We ran r²SCAN on Cu in dilute solid solution in D022 titanium trialuminide (remark: it replaces Ti; with a chemical potential of -1.72 eV for the replaced atom) and found that its heat of solution with respect to the pure elemental solute is 0.34 eV.

When a (0001)-oriented Mo3Se4S2 surface (space group P3m1) (Se termination above Mo, Se, Se, Mo, Se and S, from the bulk band edges) is calculated with HSE, the VBM depth below vacuum is 5.49 eV.

We ran r2SCAN+rVV10 with HSE06 band edges on beryllium at the aluminum position (Be_Al) in aluminium thiophosphate (space group P-42c) (in the growth that favours it most) (remark: further charges may be stable) and found that its E_form at the VBM (q = 0) is 1.02 eV and its E_form at the VBM (q = -1) is 2.15 eV.

When a (100)-oriented La5Bi2O12 surface (space group C2/m) (2 O termination above 2 O and 2 La and, on the other side, LaBi2O4 termination above 2 O) is calculated with r²SCAN, the average surface energy is 0.90 J/m2 and the mean surface stress (f_xx + f_yy)/2 (tension positive) is 1.3 N/m.

When a (001)-oriented LaNiRhSbP surface (space group P4/nmm) (half a plane of Sb termination above 2 Ni) is calculated with r²SCAN, the electron work function is 4.46 eV.

We ran r2SCAN+U on a (2-1-14)-oriented CoSnTeO6 surface (space group P-31c) (half a plane of O termination above half a plane of O and O, from the bulk band edges) and found that its EA is 5.63 eV.

We ran r²SCAN on a (10-12)-oriented CaAuSb surface (space group P6_3mc) (Sb termination above Au and 2 Ca) and found that its electron work function is 3.88 eV.

We ran r2SCAN+rVV10 on As3SeI7 (space group Cm) and found that its distance to the convex hull is 20 meV per atom, its crystal binding energy relative to isolated atoms is 2.18 eV atom⁻¹, its crystal density is 5.16 g/cm^3 and its formation energy E_f calculated with spin–orbit coupling (SOC) is -0.168 eV atom⁻¹.

We ran r²SCAN on a (11-20)-oriented Ba4HfO6 surface (space group R-3c) (2 Ba termination above 2 O, from the bulk band edges) and found that its VBM depth below vacuum is 3.53 eV.

When a (211)-oriented rhodium triphosphide surface (space group Im-3) (P termination above P, P and P) is calculated with r²SCAN, the electron work function is 5.12 eV.

We ran HSE on a scandium interstitial (Sc_i) in B-type scandium sesquioxide and found that its (2+/3+) defect level above the top of the valence band is 3.98 eV, its (2+/3+) defect level below the bottom of the conduction band is 1.25 eV, its (+/2+) defect level above the top of the valence band is 4.52 eV and its (+/2+) defect level below the bottom of the conduction band is 0.71 eV.

We ran r2SCAN+rVV10 with HSE06 band edges on lanthanum at the strontium position (La_Sr) in Sr2SnS4 (space group Ama2) (site 4a at 0 0 0) (remark: further charges may be stable) and found that its unpaired electron count at charge +1 is 0.00 and its unpaired electron count at charge 0 is 1.

When a neutral tellurium monovacancy (V_Te) in Cd3BeTe4 (space group I-42m) (Te-rich) is calculated with r2SCAN+rVV10, the E_form is 2.62 eV.

When the (011) surface of BaZn2(BO3)2 (space group P212121) (ending in Zn over BO4, from the bulk band edges) is calculated with HSE, the VBM depth below vacuum is 7.06 eV.

When a neutral aluminum monovacancy (V_Al) in ordered LaAu2Ga1.5Al0.5 (space group P-4m2) (Al-rich) is calculated with r²SCAN, the E_form is 1.70 eV.

When a (111)-oriented Heusler Ni2ZrSn surface (Ni termination above Sn) is calculated with r²SCAN, the electron work function is 4.13 eV.

When a (10-10)-oriented Ni3Cu surface (space group P-6m2) (2 Ni termination above NiCu) is calculated with r²SCAN, the electron work function is 4.71 eV.

We ran HSE on Al on Hf's site next to La on Hf's site in HfZrO4 (space group Pc) (an ordered alloy) and found that its metastable (2−/−) defect level above the top of the valence band is 1.31 eV and its metastable (2−/−) defect level below the bottom of the conduction band is 4.27 eV.

When InSbS3 (space group Pnma) is calculated with r2SCAN+rVV10, the theoretical band gap is 1.66 eV.

We ran r²SCAN on a (001)-oriented TiW5 surface (space group Cmmm) (3 W termination above TiW2) and found that its electron work function is 4.88 eV.

When antimony hopping between interstitial positions in 4H-carborundum (charge state +3) is calculated with RPA+ on HSE06's orbitals (remark: this method missed its lab check), the energy barrier for diffusion within the (0 0 1) plane is 3.81 eV.

We ran r2SCAN with HSE06 band edges on fluorine at the oxygen position (F_O) in BaHf(BO3)2 (space group R-3c) (remark: further charges may be stable) and found that its (−/+) defect level above the top of the valence band is 4.77 eV and its (−/+) defect level below the bottom of the conduction band is 1.83 eV.

When Ge on Ga's site next to S on O's site in beta-Ga2O3 (space group C2/m) is calculated with PBE0 (remark: Ge_Ga–S_O(+5) may not be converged; the host may rearrange around Ge_Ga–S_O(+5)), the (3+/5+) defect level above the top of the valence band is 1.24 eV.

We ran r2SCAN+rVV10 on a (001)-oriented dirubidium pentasulfide surface (space group P2_12_12_1) (Rb termination above S) and found that its surface energy per unit area is 0.32 J/m2.